DFT results

At the WC level, a sheet of Fe1 Se1 (remark: doubtful) shows an electronic density of states near the Fermi level (within about 0.2 eV) of 0.701 states/eV per atom. At the PBEsol level, corundum-type Ti2O3 in #167 (remark: doubtful) shows an electronic density of states near the Fermi level (within about 0.2 eV) of 0.407 states/eV per atom.